Within harmonic transition-state theory on r²SCAN+rVV10//rev-vdW-DF2, the reaction Ru(acac)* + O* → Ru(CH3C(O)CHC(CH2)O)* + OH* on Ru(0001) (acac: acetylacetonate) (remark: the same calculation in rev-vdW-DF2 missed its lab check on barriers) is found to have a log10 of the forward rate constant in s⁻¹ (200 °C, per site at unit coverages) of -0.9, a log10 of the forward rate constant in s⁻¹ (300 °C, per site at unit coverages) of 1.3, a log10 of the forward rate constant in s⁻¹ (400 °C, per site at unit coverages) of 3.0 and a log10 of the backward rate constant in s⁻¹ (300 °C, per site at unit coverages) of 0.7.

Within harmonic transition-state theory on r²SCAN+rVV10//rev-vdW-DF2, the reaction NHN* → N2* + H* on Mo(110) (remark: the same calculation in rev-vdW-DF2 missed its lab check on barriers) is found to have a log10 of the forward rate constant in s⁻¹ (200 °C) of 2.0, a log10 of the forward rate constant in s⁻¹ (300 °C) of 4.0, a log10 of the forward rate constant in s⁻¹ (400 °C) of 5.4 and a log10 of the backward rate constant in s⁻¹ (300 °C, per site at unit coverages) of -1.5.